solid GaF₃ (R-3c), etch reaction GaF3(s) + HBr(g) → GaF2Br(g) + HF(g) / ωB97M-V//r2SCAN+rVV10 (remark: only r2SCAN+rVV10 has a lab check's verdict) / overall reaction energy per atom removed: 2.18 eV
m-HfO₂(1̄11) fluorinated to 18.3 F per nm², reaction Hf* + 4 F* + 4 CF3COOH(g) → Hf vacancy + Hf(CF3COO)4(g) + 4 HF(g) at a top Hf atom (originally bonded to 6 F; already out on the surface, 6.3 Å from its lattice site), after surface restructuring, in a cell of 1.31 nm² / r2SCAN+rVV10 (remark: this method missed its lab check on which materials etch; the surface has many rebuilt forms, and lower ones may exist; the surface is metastable, as it has a lower form) / overall reaction energy per atom removed: 3.22 eV
HfF₄(100) + 1 HfF₄ unit, reaction Hf* + 4 F* + 2 HNMe2(g) → HfF2(NMe2)2(g) + 2 HF(g) at the added Hf atom (originally bonded to 6 F), 1.52 nm² surface cell / r2SCAN+rVV10 (remark: this method missed its lab check on which materials etch) / overall reaction energy per atom removed: 4.37 eV
fluorinated rutile SnO₂(110) (9.3 F/nm²), reaction Sn* + 4 F* + H(Me2amd)(g) → Sn vacancy + SnF3(Me2amd)(g) + HF(g) (Me2amd = N,N'-dimethylacetamidinate) at a top Sn atom (originally bonded to 5 O and 1 F), 1.29 nm² surface cell / RPBE//r2SCAN+rVV10 (remark: r2SCAN+rVV10 missed its lab check on which materials etch; sensitive to the slab's thickness) / overall reaction energy per atom removed: 2.27 eV
solid BaF₂ (Fm-3m), etch reaction BaF2(s) + 2 NH3(g) → BaF2(NH3)2(g) / ωB97M-V//r2SCAN+rVV10 (remark: only r2SCAN+rVV10 has a lab check's verdict) / overall reaction energy per atom removed: 2.78 eV
fluorinated α-Al2O3(0001), with 10.2 F per nm², reaction Al* + 3 F* + CH3OH(g) → Al vacancy + AlF2(OCH3)(g) + HF(g) at a top Al atom (originally bonded to 3 F and 3 O), in a rebuilt form of the surface, 1.37 nm² cell / r2SCAN+rVV10 (remark: this method missed its lab check on which materials etch; the surface has many rebuilt forms, and lower ones may exist) / overall reaction energy per atom removed: 5.28 eV
β-ZrF₄(100) carrying one extra ZrF₄ formula unit, reaction Zr* + 4 F* + DME(g) → ZrF4(DME)(g) (DME = 1,2-dimethoxyethane) at the added Zr atom (originally bonded to 6 F), 1.54 nm² surface cell / ωB97M-V//r2SCAN+rVV10 (remark: not checked against measurements) / overall reaction energy per atom removed: 0.60 eV
α-AlF₃(112̄0) slab, reaction Al* + 3 F* + 3 HBr(g) → Al vacancy + AlBr3(g) + 3 HF(g) at a top Al atom (originally bonded to 5 F), 1.39 nm² surface cell / rev-vdW-DF2//r2SCAN+rVV10 (remark: r2SCAN+rVV10 missed its lab check on which materials etch) / overall reaction energy per atom removed: 4.25 eV
bare bixbyite Y2O3(111), reaction Y* + 3 Hacnac(g) → Y vacancy holding 3 H + Y(acnac)3(g) (acnac = 4-iminopent-2-en-2-olate) at a top Y atom (originally bonded to 5 O), 1.94 nm² cell / rev-vdW-DF2//r2SCAN+rVV10 (remark: r2SCAN+rVV10 missed its lab check on which materials etch) / overall reaction energy per atom removed: -0.46 eV
α-PdCl₂(110) slab, reaction Pd* + 2 Cl* + CH3OH(g) → Pd vacancy + PdCl(OCH3)(g) + HCl(g) at a top Pd atom (originally bonded to 4 Cl), 1.55 nm² surface cell / r2SCAN+rVV10 (remark: this method missed its lab check on which materials etch) / overall reaction energy per atom removed: 5.75 eV
solid MnCl₂ (R-3m), etch reaction MnCl2(s) + CH3COOH(g) → MnCl(CH3COO)(g) + HCl(g) / RPBE//r2SCAN+rVV10 (remark: only r2SCAN+rVV10 has a lab check's verdict) / overall reaction energy per atom removed: 1.16 eV
AgCl(100), reaction Ag* + Cl* + CH3OH(g) → Ag vacancy + Ag(OCH3)(g) + HCl(g) at a top Ag atom (originally bonded to 4 Cl), 1.81 nm² cell / r2SCAN+rVV10 (remark: this method missed its lab check on which materials etch; the whole slab distorted, so it may not be the real surface) / overall reaction energy per atom removed: 4.59 eV
(001) surface of SnF₄, reaction Sn* + 4 F* + 4 H2(g) → Sn vacancy + SnH4(g) + 4 HF(g) at a top Sn atom (originally bonded to 6 F), 1.65 nm² surface cell / RPBE//r2SCAN+rVV10 (remark: r2SCAN+rVV10 missed its lab check on which materials etch) / overall reaction energy per atom removed: 2.66 eV
solid CaO (Fm-3m), etch reaction CaO(s) + 2 CH3OH(g) → Ca(OCH3)2(g) + H2O(g) / ωB97M-V//r2SCAN+rVV10 (remark: only r2SCAN+rVV10 has a lab check's verdict) / overall reaction energy per atom removed: 2.80 eV
amorphous HfOF2, reaction Hf* + 4 F* + 2 pyridine(g) → Hf vacancy + HfF4(py)2(g) (py = pyridine) at a top Hf atom (originally bonded to 6 F), 1.39 nm² cell / r2SCAN+rVV10 (remark: not checked against measurements; one site of one small amorphous model) / overall reaction energy per atom removed: 0.67 eV
(100) surface of LiF, reaction Li* + F* + Hdmae(g) → Li vacancy + Li(dmae)(g) + HF(g) (dmae = 2-dimethylaminoethoxide) at a top Li atom (originally bonded to 5 F), 1.18 nm² surface cell / r2SCAN+rVV10 (remark: this method missed its lab check on which materials etch) / overall reaction energy per atom removed: 4.52 eV